{"compound": "K₂ScCO₇P", "space_group": "P2₁/m", "method": "r²SCAN", "number of electrons in occupied 3p states per P atom": 1.0, "P 3p-band center vs. VBM (occupied states) [eV]": -5.10, "number of electrons in occupied 2p states per O atom": 5.0, "O 2p-band center vs. VBM (occupied states) [eV]": -2.71}
{"compound": "6R-lead diiodide", "experiment": "PbI2 (P-3m1): refractive index = 2.8 (at 589 nm, in the basal plane), refractive index = 2.13 (at 589 nm, along c)", "method": "r2SCAN shifted to the HSE06 gap + spin-orbit coupling", "ordinary-ray index of refraction at a wavelength of 589 nm": 3.04, "real part of the refractive index for E ∥ c at 589 nm": 2.79}
{"compound": "KZnBH₄Cl₂", "space_group": "P2₁/m", "method": "r²SCAN", "m_e* at 4° from [101̄] [m_0]": 0.58, "electron effective mass along the b axis [m_0]": 0.60, "m_e* at 11° from [101] [m_0]": 0.82}
{"compound": "Sr₂CaP₂O₈", "space_group": "R3̄m", "method": "r2SCAN shifted to the HSE06 gap", "energy at which direct absorption first reaches 1 per micrometre [eV]": 7.79, "theoretical absorption onset relative to the band gap [eV]": 0.38, "energy at which direct absorption first reaches 10 per micrometre [eV]": 8.18, "α at 589 nm (direct transitions only) [per μm]": 0.00, "ideal solar cell efficiency for a 0.5 μm thick absorber with direct absorption only [%]": 0.0}
{"compound": "CuCaSr", "space_group": "C2/m", "method": "r²SCAN", "cell volume per atom [Å³ per atom]": 33}
{"compound": "Co₂MnV", "space_group": "P4/mmm", "method": "r²SCAN", "remark": "elastically unstable", "elastic constant C11 [GPa]": 176, "elastic constant C12 [GPa]": 183, "elastic constant C13 [GPa]": 125, "elastic constant C33 [GPa]": 215, "elastic constant C44 [GPa]": 110, "elastic constant C66 [GPa]": 143}
{"compound": "PaIn₂NaTe₄", "space_group": "P2/m", "method": "r2SCAN+rVV10", "average Bader volume of Na [Å3]": 10.3, "average Bader volume of In [Å3]": 26.4, "average Bader volume of Pa [Å3]": 23.5, "average Bader volume of Te [Å3]": 43.5}
{"compound": "NbNi", "space_group": "R-3m", "method": "r²SCAN", "Fermi-level density of states [per eV per atom]": 0.88}
{"compound": "ZnPtRhNb", "space_group": "I4̄m2", "method": "r²SCAN", "interband imaginary permittivity ε″ at 3 eV": 25, "interband imaginary permittivity ε″ at 5 eV": 9.7}
{"compound": "palladium dibromide", "space_group": "C2/c", "method": "r2SCAN+rVV10", "elastic constant C44 [GPa]": 4.7, "elastic constant C55 [GPa]": 11.4, "elastic constant C66 [GPa]": 2.9, "elastic constant C15 [GPa]": 0.2, "elastic constant C25 [GPa]": -3.1, "elastic constant C35 [GPa]": 3.3}
{"compound": "Sr2MnAs2", "space_group": "Ibam", "method": "r2SCAN+rVV10", "B_0 [GPa]": 50}
{"compound": "Al₂GaPt₉", "space_group": "P4/mmm", "method": "r²SCAN", "average Bader volume of Pt [Å3]": 17.4, "average Bader volume of Ga [Å3]": 10.4, "average Bader volume of Al [Å3]": 5.1}